Simulation summary

r²SCAN run on Al2 Ba3 O9 Zr1 (P-3m1) finished: N(E) within ~0.4 eV of EF = 0.720 states/eV per atom, maximum zone-centre vibrational frequency of the computational cell = 713.8 cm^-1